First-principles data

Ca1 Co2 Si2 in I4/mmm, No. 139 / r2SCAN / bulk modulus: 120 GPa
Pa1 Se1 Si1 in Pnma, No. 62 / r2SCAN / bulk modulus: 94 GPa
CsNi4Ge3 in P4/mmm / r2SCAN+rVV10 / bulk modulus: 65 GPa
Be1 Rh3 Y1 in Pm-3m, No. 221 / r2SCAN / bulk modulus: 161 GPa
Bi30 Mo1 S8 Sb1 Se40 in P1, No. 1 / r2SCAN+rVV10 / bulk modulus: 29 GPa
Li2BeGeSe4 in I-4 / r2SCAN+rVV10 / bulk modulus: 44 GPa
Mg2Sc2Zr6C3N7 in Cmmm / r2SCAN / bulk modulus: 224 GPa
Au3 Lu1 O6 in P-3m1, No. 164 / r2SCAN / bulk modulus: 49 GPa